Simulation summary

Compound	Symmetry	System	Theory	Remark	Workfunction [eV]
AlGa4La	Cmcm, No. 63	(110) facet, d_slab = 8.6 Å	HSE06	-	3.26
ZnIr3Ru2	P4/mmm, No. 123	(110) facet, d_slab = 7.6 Å	vdW-DF-cx	-	5.29
CoCuSn4	-	(11-20) film, about 9 Å thick ({110} on the underlying cubic axes), with In for the outermost Sn	r2SCAN	-	4.31
MoW2	Cmcm, No. 63	(001) facet, d_slab = 6.7 Å	LDA	-	4.74
AgTi2Zr3	P4/mmm, No. 123	(110) facet, d_slab = 8.7 Å	vdW-DF2	-	4.15
Hf2CN	P4/nmm, No. 129	(100) facet, d_slab = 9.7 Å	r2SCAN	-	3.18
Cu2BaP2	P4/nmm, No. 129	(100) facet, d_slab = 4.2 Å	PBEsol	-	3.27
CoPdNi2	R3m	(11-20) surface, 3.8 Å film	r2SCAN	-	4.43
AgPt5Ca6	-	slab cut parallel to the (010) plane, ~7 Å thick ({110} of the parent cubic lattice)	MVS	doubtful	3.00
AgPd2RhSc4	R-3m, No. 166	(10-10) facet, d_slab = 6.7 Å	PBEsol	-	3.44
NbTa6	R-3, No. 148	(10-10) facet, d_slab = 10.6 Å	r2SCAN+SOC	-	4.41
Ir8Mg	I4/mmm, No. 139	(110) facet, d_slab = 11.5 Å	MVS	-	5.18
TiEuO3Cl	-	slab cut parallel to the (100) plane, t ≈ 9 Å, outermost O atoms replaced with S	r2SCAN	-	6.64
Al2CuNi	R3m, No. 160	(11-20) facet, d_slab = 5.5 Å	r2SCAN+rVV10	-	4.51
Ru2VMg	P4/mmm, No. 123	(110) facet, d_slab = 8.4 Å	TM	-	4.57
AlAuTi	-	slab cut parallel to the (11-20) plane, thickness t ≈ 9 Å	PBEsol	-	4.67
NbTiZr2N4	P-6m2, No. 187	(11-20) facet, d_slab = 6.1 Å	r2SCAN+rVV10	-	3.92
CoTa2	I4/mcm, No. 140	(100) facet, d_slab = 9.1 Å	r2SCAN+rVV10	-	3.75
WNi3	P63/mmc	(0001) surface, 8.4 Å film	LDA	-	5.24
TiPo	P63/mmc	(10-10) surface, 12.9 Å film	r2SCAN	-	3.91
SrPdP	P-6m2	(11-20) surface, 10.2 Å film	r2SCAN+D3(BJ)-ATM+SOC	-	3.52
AuRhNb	I4mm, No. 107	(110) facet, d_slab = 4.7 Å	HISS	-	4.76
BiScSb2Se6	-	neutral Sb monovacancy (6-fold site) in a sheet, supercell of 20 atoms	r2SCAN+rVV10	doubtful	6.01
SrN (strontium mononitride)	C2/m, No. 12	(001) facet, d_slab = 13.3 Å	optB88-vdW	-	1.86